Ca4AsAt5 [C2/m, No. 12] was studied in r2SCAN+rVV10, where its average volume of calcium atoms by Bader partitioning equals 15.0 Å³, its average volume of arsenic atoms by Bader partitioning equals 44.3 Å³ and its average volume of astatine atoms by Bader partitioning equals 54.6 Å³.
Within r²SCAN, Hf3Pd2Si4 [C2/m, No. 12] is found to have a volume of 16.2 Å^3/atom.
C3H6N8 [P-1] was studied in r2SCAN+rVV10, where its conduction-band effective mass equals 11.00 m₀.
Within r2SCAN+rVV10 shifted to the HSE06 gap, Ge3Cl5F [Cm, No. 8] is found to have an energy at which direct absorption first reaches 1 per micrometre of 3.96 eV, a calculated absorption onset relative to the band gap of 0.12 eV, an energy at which direct absorption first reaches 10 per micrometre of 4.02 eV, a direct contribution to the absorption coefficient at 589 nm of 0.00 per μm and a theoretical maximum power conversion efficiency of a 0.5 μm thick solar cell from direct absorption of 0.0 %.
Within r²SCAN, La2YPt2 [P4/mbm] is found to have a wavelength of the reflectance dip of 390 nm and a R at the reflectance dip of 42 %.
MnCo [R-3m, No. 166] was studied in r²SCAN, where its absorptive part of the interband relative permittivity at 3 eV equals 15 and its absorptive part of the interband relative permittivity at 5 eV equals 6.3.
Sr2CuAsN [P21/m] was studied in r²SCAN, where its absorptive part of the interband relative permittivity at 0.5 eV equals 17, its absorptive part of the interband relative permittivity at 0.75 eV equals 11, its absorptive part of the interband relative permittivity at 1 eV equals 3.6, its absorptive part of the interband relative permittivity at 1.25 eV equals 1.9, its absorptive part of the interband relative permittivity at 1.5 eV equals 2.2 and its absorptive part of the interband relative permittivity at 2 eV equals 5.2.
Within r2SCAN+rVV10, Ge2OF2 [C2/m, No. 12] is found to have a formation enthalpy of -1.83 eV atom⁻¹.